DFT results

According to r2SCAN+rVV10, AuTl₂LiTe₂ (Ibam) has an occupied Te 5s band centre relative to the VBM of -11.08 eV, a Te 5p electron count per atom (filled states) of 4.6 and an occupied Te 5p band centre relative to the VBM of -2.41 eV.
According to r2SCAN+rVV10, CeBrCl₃ (C2/m) has an occupied Cl 3p band centre relative to the VBM of -2.07 eV.
At the r2SCAN+rVV10 level, AgLaSe₂ (R3̄m) shows an occupied Se 4p band centre relative to the VBM of -2.15 eV.
According to r2SCAN+rVV10, RbLiSbCl6 (P312) has an occupied Cl 3p band centre relative to the VBM of -2.73 eV.
According to r2SCAN+rVV10, InBiBa₂Te₅ (Cmc2₁) has an occupied In 5s band centre relative to the VBM of -5.71 eV, an In 5p electron count per atom (filled states) of 1.8, a Te 5s electron count per atom (filled states) of 1.8, an occupied Te 5s band centre relative to the VBM of -10.10 eV, a Te 5p electron count per atom (filled states) of 4.8 and an occupied Te 5p band centre relative to the VBM of -1.57 eV.
At the r2SCAN+rVV10 level, cubic GeTe shows an occupied Te 5p band centre relative to the VBM of -3.28 eV.
At the r2SCAN+rVV10 level, La₂PbBr₂ (R3̄m) shows an occupied La 4f band centre relative to the VBM of -1.49 eV, a Br 4p electron count per atom (filled states) of 5.3 and an occupied Br 4p band centre relative to the VBM of -4.50 eV.
At the r2SCAN level, In₄BiAgS₈ (R3m) shows an occupied In 5s band centre relative to the VBM of -6.31 eV, an In 5p electron count per atom (filled states) of 1.5, a S 3p electron count per atom (filled states) of 4.7 and an occupied S 3p band centre relative to the VBM of -2.59 eV.